Calculated properties

Formula; Symmetry; System; Method; E_ads(H) on an anion [eV]
molybdic anhydride (MoO3); No. 7; (010) surface, on: anion; r2SCAN; -0.71